DFT results

amorphous ternary oxide containing gallium and zinc in a mole ratio of 1 to 5, Zn atom (neighbours O at 1.97, 1.98, 2.01 and 2.02 Å; nearest metal Zn at 3.03 Å; 2.3 Å from the defect) at an O vacancy holding two H (charge +1; as two H on metals; the missing O was bonded to 2 Ga and 1 Zn; nearest metals Ga at 1.7 Å, Zn at 1.8 Å, Ga at 2.9 Å, Zn at 3.5 Å and Zn at 3.5 Å) by DFT (r2SCAN) (remark: a learned potential made the glass; this form is never the stable one in HSE06) -> atomic s spin population ρ_s in the PAW sphere -0.004 electrons, p component of the local spin magnetization in the PAW sphere -0.004 electrons, d contribution to the atomic spin moment inside the PAW sphere 0.010 electrons
a-InGaZnO4 at a low density of 5.24 g/cm³, Ga atom (neighbours O at 1.81, 1.87 and 1.89 Å; nearest metal Zn at 3.01 Å; 1.7 Å from the defect) with the most spin in its sphere at an O vacancy (charge +1; the missing O was bonded to 2 Ga and 1 Zn; nearest metals Ga at 1.7 Å, Ga at 1.8 Å, Zn at 3.3 Å, Ga at 3.9 Å and In at 3.9 Å) by DFT (r2SCAN) (remark: a learned potential made the glass; this form is never the stable one in HSE06) -> atomic s spin population ρ_s in the PAW sphere 0.096 electrons, p component of the local spin magnetization in the PAW sphere 0.102 electrons, d contribution to the atomic spin moment inside the PAW sphere 0.004 electrons
amorphous ternary oxide containing indium and gallium in a mole ratio of 1 to 1, In atom (neighbours O at 2.05, 2.06 and 2.08 Å; nearest metal In at 3.19 Å; 1.56 Å from the defect) with the most spin in its sphere at an O vacancy holding one H (charge 0; as H on metal; the missing O was bonded to 3 In and 1 Ga; nearest metals In at 1.6 Å, Ga at 2.2 Å, In at 2.3 Å, In at 3.3 Å and Ga at 3.6 Å) by LAK on r²SCAN geometries (remark: a learned potential made the glass; this form is never the stable one in HSE06) -> atomic s spin population ρ_s in the PAW sphere 0.114 electrons, p component of the local spin magnetization in the PAW sphere 0.101 electrons, d contribution to the atomic spin moment inside the PAW sphere 0.003 electrons
amorphous multicomponent oxide with In, Ga and Zn cations in a mole ratio of 1:1:2, In atom (neighbours O at 2.06, 2.08, 2.19 and 2.26 Å; H at 1.81 Å; nearest metal Zn at 2.85 Å; 1.81 Å from the defect) at an O vacancy holding two H (charge +1; as two H on metals; the missing O was bonded to 1 In and 3 Zn; nearest metals Zn at 1.8 Å, Zn at 2.1 Å, In at 2.1 Å, Zn at 2.6 Å and Zn at 3.5 Å) by HSE06 on r²SCAN geometries (remark: a learned potential made the glass; this form is never the stable one in HSE06) -> atomic s spin population ρ_s in the PAW sphere 0.010 electrons, p component of the local spin magnetization in the PAW sphere 0.024 electrons, d contribution to the atomic spin moment inside the PAW sphere 0.012 electrons